compound, space group, case, method, remark, result
Si(100)-(2×1):H with H–Si–Si–H dimers, -, "F atom (in C5H3F6O2; bonded to C; one of 6 alike) of reacted hexafluoroacetylacetone (enol) (turned into C5H3F6O2 (with H from the slab, on Si)), coverage 0.85 per nm²", PBEsol ΔSCF on r2SCAN+rVV10 geometries, "its lab check passed, but had no case like this; other products may be lower", "F 1s binding energy (referenced to the vacuum level of the adsorbate-free surface, calibrated to one measured line) 692.73 eV"
amorphous SiO2 on amorphous InGaZnO4, -, Si atom (bonded to 4 O at 1.61 to 1.63 Å; 5.5 Å into the amorphous SiO2 from the interface) in a stack, r2SCAN ΔSCF on HSE06 geometries, atoms' shifts narrowly missed their lab check; one small model of the interface; the frozen core made Si's shifts 12% too large in test molecules, Si 2p chemical shift from the average binding energy in the bulk-like region of the amorphous SiO2 0.01 eV
the gas-phase reaction cyclo[CH(SiH3)CHCHCHCH] → cyclo[C(SiH2)CHCHCHCH] + H2, -, -, ωB97M(2)//PBE0-D3(BJ), the same calculation in ωB97M-V missed its lab check on main-group barriers, ΔH‡ at 298 K for one step 313.6 kJ mol⁻¹
reactant complex of the gas-phase ligand exchange Al(CH3CH(CH3)O)(CH3)2 + SiH3N(CH3)2 → Al(N(CH3)2)(CH3)2 + SiH3OCH(CH3)2, -, singlet, ωB97X-D3(BJ), -, "S − ΣS(free reactants) at 298 K, 1 bar -222.3 J/(mol K); Hirshfeld fragment charge (first reactant) -0.06 e"
Ga_Se in free-standing monolayer 2H-WSe2, -, -, DFT-HSE06, such values missed their lab check, E(0/+) - E_VBM 0.55 eV; E_CBM - E(0/+) 1.53 eV; (+1/0) transition level referenced to vacuum -4.93 eV; E(-/0) - E_VBM 1.13 eV; E_CBM - E(-/0) 0.94 eV; (0/-1) transition level referenced to vacuum -4.34 eV
α-quartz O2Si, -, "Ag_i, charge +2, spin 1/2, about C2 symmetry, nucleus: Si with 4 O at 1.59 to 1.66 Å, 3.36 Å from the atom with the most spin, mean of 2 alike", PBEsol on HSE06 geometries, -, spin density integrated over the atom's Voronoi cell 0.000 electrons
gas-phase dissociative electron attachment e⁻ + Ru(PhEt)(dmbd) → Ru(dmbd)⁻ + PhEt, -, "PhEt: ethylbenzene, dmbd: 2,3-dimethylbutadiene", PBE0-D3(BJ)//ωB97X-D3(BJ), not checked against measurements, thermochemical reaction threshold ΔE(0 K) 2.73 eV
HF on tetragonal MoSi2(112) with Si termination, -, -, RPBE//rev-vdW-DF2, the same calculation in rev-vdW-DF2 missed its lab check on binding energies, adsorption free energy in the harmonic approximation at 200 °C and 10 Pa 0.84 eV; adsorption free energy in the harmonic approximation at 300 °C and 10 Pa 1.02 eV; adsorption free energy in the harmonic approximation at 400 °C and 10 Pa 1.21 eV
β-Si3N4(0001) with 6.0 NH2 and 6.0 NH per nm², -, "Hf atom (in H6HfN3; bonded to 3 N, and to 3 N of the surface) of the adsorbed product of the step N-HfCl(NH2)2* + NH3 → N-Hf(NH2)3* + HCl (earlier: HfCl4 binds at N-H and loses Cl as HCl, then NH3 replaces the grafted group's Cl with NH2, releasing HCl (twice)), coverage 0.67 per nm²", r2SCAN ΔSCF on r2SCAN+rVV10 geometries, not checked against measurements; the product may have lower forms; less sure for a transition metal in a compound, Hf 4f7/2 core-level shift with respect to Hf bound to 4 Cl atoms in gaseous HfCl4 -5.06 eV; initial-state contribution to the Hf 4f7/2 core-level shift relative to Hf bonded to 4 Cl in gas-phase HfCl4 -3.99 eV; final-state contribution to the Hf 4f7/2 core-level shift relative to Hf bonded to 4 Cl in gas-phase HfCl4 -1.07 eV
third intermediate in the aqueous cleavage of the Si-O bond of Si(OH)3-OSiH3 (a cluster model of SiO2) by water, -, "3 further explicit waters, in pure water, associative path; at this point: adduct", ωB97M-V/SMD//B3LYP-D4, -, Wiberg bond order between the central Si and the leaving O 0.36; IAO partial charge of the central Si 1.88 e; leaving-oxygen IAO charge -0.85 e
N2H4* dissociation to NH2NH* + H* on (CH3)3CN/Mo(110) with 1.7 (CH3)3CN species/nm², -, lateral cell area: 1.75 nm², r2SCAN+rVV10//rev-vdW-DF2, the same calculation in rev-vdW-DF2 missed its lab check on clean surfaces' barriers; any barrier to entering the layer is left out, TS energy vs. gas-phase reactant -1.24 eV
gas-phase reaction Hf(CH3O)(MeCp)2(CH3) + cyclo[OSiH2OSiH2] → Hf(OSiH2OSiH2CH3)(CH3O)(MeCp)2, -, second reactant: a molecular model of a siloxane ring of two Si; surface modeled: silica, PBE0-D3(BJ)//ωB97X-D3(BJ), not checked against measurements, enthalpy of the singlet transition state relative to the separated reactants at 298 K 26.1 kJ mol⁻¹
SiGe (F-43m) with B on 6.25% of the Ge sites (1.5×10²¹ cm⁻³), -, "ordered alloy, periodic array of neutral dopants, at the undoped r2SCAN lattice, no spin-orbit coupling", LAK on r2SCAN geometries, not checked against measurements, E_V(doped) − E_V(undoped) with the host cores aligned 0.124 eV; retained spectral weight at the valence band maximum (VBM) 98 %; B-projected weight of the valence-band edge 3.3 %; ΔE_C on doping (host-core aligned) 0.090 eV; conduction-band-edge spectral weight after doping 97 %; proportion of the CBM wavefunction residing on B 0.7 %
Al3Zr, "I4/mmm, tetragonal", "0.2 at.% excess Zr, D023 structure", PBEsol + dilute-defect thermodynamics, the same calculation in r2SCAN missed its lab check on diffusion in compounds; a lower path may exist, "E_a = E_f + E_m for diffusion along [001] mediated by Al antisite-vacancy pairs at 300 °C, effective value 10.99 eV; total effective activation energy along c for diffusion by vacancy pairs (divacancies) at 300 °C, formation plus migration 6.67 eV; effective activation energy of Al interstitial diffusion along the c axis at 300 °C (formation + migration) 4.11 eV; effective activation energy of Zr interstitial diffusion along the c axis at 300 °C (formation + migration) 6.69 eV"
free pair of neutral vanadium and mercury atoms, -, "lowest electronic state found, relative to the separate atoms", scalar-relativistic ωB97M-V, not checked against measurements, pair potential V(r) at r = 1.3 Å 49.71 eV; pair potential V(r) at r = 1.4 Å 33.76 eV; pair potential V(r) at r = 1.5 Å 23.02 eV; pair potential V(r) at r = 1.6 Å 15.72 eV; pair potential V(r) at r = 1.8 Å 7.278 eV; pair potential V(r) at r = 2 Å 3.259 eV
amorphous Ga-Zn-O with Ga:Zn = 1:1, -, "H atom (neighbours Zn at 1.61 Å (which has 3 O), Ga at 2.03 Å (4 O); nearest O at 2.52 and 2.59 Å) at an O vacancy holding one H (charge +1; as H on metal; the missing O was bonded to 2 Ga and 1 Zn; nearest metals Zn at 1.9 Å, Ga at 2.1 Å, Ga at 2.2 Å, Ga at 3.2 Å and Zn at 3.2 Å)", HSE06 on r2SCAN geometries, "such values missed their lab check, which had only other elements; a learned potential made the glass", ²H quadrupole coupling constant C_Q 0.070 MHz; quadrupolar asymmetry 0.03
4H-CSi, -, "Ti_Si, 4H polytype, quasi-cubic (k) Si site, neutral, 1e20 defects/cm³", r2SCAN + T-matrix and Boltzmann transport, this method missed its lab check, in-plane (⊥ c) lattice thermal conductivity at 300 K 251 W/mK; lattice thermal conductivity along the c axis at 300 K 213 W/mK
bare amorphous InGaZnO4, -, "C atom (bonded to 2 F, and to O and Ga of the surface) of intact adsorbed CF2, coverage 0.86 per nm²", r2SCAN ΔSCF on r2SCAN+rVV10 geometries, "its lab check passed, but had no case like this; one small patch, and a learned potential made the glass; at best metastable, as a reacted form is lower; a bond of the surface opens", "C 1s binding energy (referenced to the vacuum level of the adsorbate-free surface, calibrated to one measured line) 294.94 eV"
"HCl adsorbed on hydroxylated β-Ga2O3(010), with 5.8 terminal OH and 5.8 bridging OH per nm²", -, "coverage 0.73 per nm², intact", RPBE-D3//r2SCAN+rVV10, "not checked against measurements; at best metastable, as a reacted form is lower in r2SCAN+rVV10", ΔE_ads (negative means binding) -0.48 eV
wurtzite GaN with B on 4.17% of the cation sites, -, "(0001) film at +1% biaxial strain, one quasi-random Ga46B2N48 cell, uniform polarization reversal through the layered hexagonal structure", DFT-PBEsol, -, P_sp (half the switching charge along c) 132.4 μC/cm²
amorphous Ga-Zn-O with Ga:Zn = 1:2, -, "Ga atom (neighbours O at 1.81, 1.83, 1.86 and 1.87 Å; nearest metal Zn at 2.82 Å; 4.49 Å from the defect) at an O vacancy (charge +1; the missing O was bonded to 4 Zn; nearest metals Zn at 1.8 Å, Zn at 2.2 Å, Zn at 2.2 Å, Zn at 2.5 Å and Zn at 3.3 Å)", LAK on r2SCAN geometries, a learned potential made the glass; it may ionize in a larger cell; this form is never the stable one in HSE06, s-orbital spin population in the atom's PAW sphere 0.004 electrons; p-orbital spin population in the atom's PAW sphere 0.002 electrons; l = 2 spin population in the atom's PAW augmentation sphere 0.000 electrons
"NiSi(010) (clean surface, Pnma indexing, b = shortest axis)", -, "Si atom (bonded to 3 Cl and Si; one of 2 alike) of intact adsorbed Si2Cl6, coverage 0.89 per nm²", r2SCAN ΔSCF on r2SCAN+rVV10 geometries, "its lab check passed, but had no case like this; the thin slab distorts; the surface is metastable, as it has a lower form; at best metastable, as a reacted form is lower", "Si 2p3/2 binding energy (referenced to the Fermi level, calibrated to one measured line) 103.14 eV; Si 2p3/2 chemical shift referenced to the substrate's own Si 2p3/2 line 3.57 eV; Si 2p3/2 initial-state shift vs. the substrate line 2.52 eV; final-state term of ΔE_B(Si 2p3/2) relative to the substrate peak 1.05 eV"
product complex of the gas-phase ligand exchange Rh(CH2CHCH2)(CO)2 + SiH3N(CH3)2 → Rh(N(CH3)2)(CO)2 + SiH3CH2CHCH2, -, singlet, PBE0-D3(BJ)//ωB97X-D3(BJ), not checked against measurements, relative enthalpy at 298 K (vs. separated reactants) 85.3 kJ mol⁻¹
bare monoclinic HfO2(-111), -, "ordered monolayer of the thiol C2H6S (R-SH → RS* + H*, R = ethyl, H* on a surface anion), 2.29 molecules per nm², 1 per cell", rev-vdW-DF2, this kind of calculation missed its lab check, "coating thickness t (highest atom of the surface before coating to highest atom of the monolayer, H ignored) 2.1 Å"